DFT results

DFT (r2SCAN) gives a cobalt substitutional on palladium (Co_Pd) in a sheet of palladium tetrafluoride (1 of 4 replaced) a work function φ of 9.48 eV.